Computed values

orthorhombic PtNiV$_{2}$O$_{6}$ (space group Pbam, no. 55) by PBE+U => net magnetic moment μ 0.42 μ_B/atom
trigonal Ru$_{2}$Ir$_{5}$Co$_{5}$ (space group P3m1, no. 156), +3% biaxial (10$\bar{1}$0) strain at constant perpendicular cell length by DFT-PBEsol (remark: doubtful) => net magnetic moment μ 0.70 μ_B/atom
MnAlF5 (space group Cmcm), spins ferromagnetic by mBJ => net magnetic moment μ 0.71 μ_B/atom
hexagonal BaCa$_{2}$Fe$_{6}$O$_{12}$ (space group P$\bar{6}$, no. 174) by DFT-r2SCAN => net magnetic moment μ 0.00 μ_B/atom
orthorhombic Fe$_{2}$PtNi$_{5}$ (space group Pmmm, no. 47) by DFT-PBE => net magnetic moment μ 1.19 μ_B/atom
orthorhombic LiNiPtO$_{4}$ (space group Pmc2$_{1}$, no. 26) by DFT-r2SCAN => net magnetic moment μ 0.26 μ_B/atom
orthorhombic SrMnPbO$_{4}$ (space group P2$_{1}$2$_{1}$2$_{1}$, no. 19) by PBE+U => net magnetic moment μ 0.43 μ_B/atom
K2MoCl6 (space group Fm-3m) by DFT-PBE => net magnetic moment μ 0.22 μ_B/atom
tetragonal Cu$_{2}$MnSiTe$_{4}$ (space group I$\bar{4}$2m, no. 121), at 4 gigapascals by DFT-PBEsol => net magnetic moment μ 0.59 μ_B/atom
orthorhombic MnNi$_{2}$Zn (space group Pmmm, no. 47) by PBE+rVV10L => net magnetic moment μ 1.08 μ_B/atom
L12 TiCo$_{3}$ (space group Pm$\bar{3}$m, no. 221), at 16 gigapascals by DFT-PBE (remark: doubtful) => net magnetic moment μ 0.00 μ_B/atom
monoclinic RuTiV$_{2}$O$_{8}$ (space group Cm, no. 8) by DFT-PBEsol => net magnetic moment μ 0.02 μ_B/atom
hexagonal MoReS$_{4}$ (space group P$\bar{6}$m2, no. 187) by DFT-PBE => net magnetic moment μ 0.09 μ_B/atom
orthorhombic Sn$_{2}$FeNbO$_{6}$ (space group Pmm2, no. 25), uniaxial strain ∥ [010]: +1.6% by DFT (LDA) => net magnetic moment μ 0.50 μ_B/atom
cubic Ti$_{3}$Sn (space group Fm$\bar{3}$m, no. 225) by DFT-r2SCAN => net magnetic moment μ 0.48 μ_B/atom
Fe2AlF9 (space group P-3m1) by DFT-r2SCAN => net magnetic moment μ 0.00 μ_B/atom
cubic Fe$_{3}$O$_{4}$ (space group F$\bar{4}$3m, no. 216) by DFT-PBE => net magnetic moment μ 1.27 μ_B/atom; vs lab value: Fe3O4 (magnetite): saturation moment per atom 0.586 μB (extrapolated to 0 K)
tetragonal Mn$_{6}$Cu$_{5}$Zn$_{2}$ (space group I$\bar{4}$2m, no. 121) by DFT-PBE => net magnetic moment μ 0.00 μ_B/atom
rhombohedral Fe$_{2}$O$_{3}$ (space group R$\bar{3}$c, no. 167) by PBE+U => net magnetic moment μ 2.00 μ_B/atom; vs lab value: Fe2O3 (maghemite): saturation moment per atom 0.472 μB (powder)
V2CrTa3C6 (space group C2/m), +2.4% biaxial strain in the (100) plane by DFT-PBE => net magnetic moment μ 0.14 μ_B/atom
tetragonal CoPtAl$_{2}$ (space group P4/mmm, no. 123), in the unit cell of CoNiAl$_{2}$ by DFT-PBEsol => net magnetic moment μ 0.18 μ_B/atom
LiMnAs (space group P4/nmm), -0.5% biaxial strain in the (001) plane by rSCAN => net magnetic moment μ 0.00 μ_B/atom
Cu2NiSe3 (space group P-6m2), at 4.5 GPa by DFT-PBEsol (remark: doubtful: the smearing may have much effect on the result) => net magnetic moment μ 0.00 μ_B/atom
orthorhombic Co$_{3}$Pd (space group Imm2, no. 44), ferromagnetic by DFT-PBE => net magnetic moment μ 1.37 μ_B/atom
tetragonal KLaRu$_{2}$O$_{6}$ (space group I$\bar{4}$2m, no. 121), +1.5% biaxial strain parallel to (001) by DFT-r2SCAN => net magnetic moment μ 0.40 μ_B/atom
triclinic LiFeMo$_{2}$O$_{8}$ (space group P$\bar{1}$, no. 2) by DFT-r2SCAN => net magnetic moment μ 0.00 μ_B/atom
schafarzikite-type NiSb$_{2}$O$_{4}$ by r2SCANh (remark: not the ground state) => net magnetic moment μ 0.29 μ_B/atom
CoAl (space group Pmm2), started as Pmm2 by DFT (LDA) => net magnetic moment μ 0.33 μ_B/atom
hexagonal V$_{2}$WMoTe$_{8}$ (space group P$\bar{6}$m2, no. 187) by DFT-HSE06 => net magnetic moment μ 0.17 μ_B/atom
MoVS2Se2 (space group P-6m2), -1.5% biaxial strain in the (0001) plane by PBE+D3(BJ) => net magnetic moment μ 0.11 μ_B/atom
hexagonal RhCo (space group P$\bar{6}$m2, no. 187), +3% biaxial strain parallel to (0001) by DFT-PBE => net magnetic moment μ 1.21 μ_B/atom
orthorhombic HfVO$_{4}$ (space group Pmc2$_{1}$, no. 26) by DFT-r2SCAN => net magnetic moment μ 0.17 μ_B/atom